{"formula": "Ho₅Ni₂Bi", "sg": "I4/mcm, no. 140", "xc": "r2SCAN", "electronic density of states N(EF) with SO coupling [per eV per atom]": 0.79}
{"formula": "HfNb₃Mo₂", "sg": "P4/mmm, no. 123", "xc": "r2SCAN", "electronic density of states N(EF) with SO coupling [per eV per atom]": 1.04}
{"formula": "PdCuSn4", "sg": "I4/mcm", "xc": "r2SCAN", "electronic density of states N(EF) with SO coupling [per eV per atom]": 0.36}
{"formula": "Sc₃CoSb₂", "sg": "Pnma, no. 62", "xc": "r2SCAN", "electronic density of states N(EF) with SO coupling [per eV per atom]": 0.45}
{"formula": "MgGaSb", "sg": "Pnma", "xc": "r2SCAN", "electronic density of states N(EF) with SO coupling [per eV per atom]": 0.07}
{"formula": "ScRuPtAl", "sg": "F4̄3m, no. 216", "xc": "r2SCAN", "electronic density of states N(EF) with SO coupling [per eV per atom]": 0.07, "atomization energy per atom with SOC [eV per atom]": 5.74}
{"formula": "Ba₂Sb₂Te", "sg": "I4/mmm, no. 139", "xc": "r2SCAN+rVV10", "electronic density of states N(EF) with SO coupling [per eV per atom]": 0.18}
{"formula": "Hf₂PbC MAX phase", "xc": "r2SCAN", "electronic density of states N(EF) with SO coupling [per eV per atom]": 0.36}
{"formula": "Sc₄Ni₃Ir", "sg": "Pmmm, no. 47", "xc": "r2SCAN", "electronic density of states N(EF) with SO coupling [per eV per atom]": 0.59, "atomization energy per atom with SOC [eV per atom]": 5.15}
{"formula": "Mg₂AuAl₃", "sg": "P6₃/mmc, no. 194", "xc": "r2SCAN", "electronic density of states N(EF) with SO coupling [per eV per atom]": 0.25}
{"formula": "Mg₁₄HfZn", "sg": "Amm2, no. 38", "xc": "r2SCAN", "electronic density of states N(EF) with SO coupling [per eV per atom]": 0.41, "atomization energy per atom with SOC [eV per atom]": 1.93}
{"formula": "Sc₄Pt₉Al₂₄", "sg": "P1̄, no. 2", "xc": "r2SCAN", "electronic density of states N(EF) with SO coupling [per eV per atom]": 0.20, "atomization energy per atom with SOC [eV per atom]": 4.96}
{"formula": "Mg₈PtGa₂", "sg": "C2/m, no. 12", "xc": "r2SCAN", "electronic density of states N(EF) with SO coupling [per eV per atom]": 0.27}
{"formula": "TaCr₃Ga₂C₂", "sg": "P3m1, no. 156", "xc": "r2SCAN", "electronic density of states N(EF) with SO coupling [per eV per atom]": 0.25}
{"formula": "La₂MnIr₃Sb₄", "sg": "P4̄m2, no. 115", "xc": "r2SCAN", "electronic density of states N(EF) with SO coupling [per eV per atom]": 0.43}
{"formula": "Hf₂Mn₃Ge₄", "sg": "Fmmm, no. 69", "xc": "r2SCAN", "electronic density of states N(EF) with SO coupling [per eV per atom]": 0.34}